compound	symmetry	method	remark	mixing enthalpy with respect to I4̄2m SrCaTi₂O₆ and I4̄2m SrCaSn₂O₆ [meV atom⁻¹]
CaO₆SnSrTi	I4̄	SCAN	doubtful: it includes the strain energy of another functional's geometry	4.023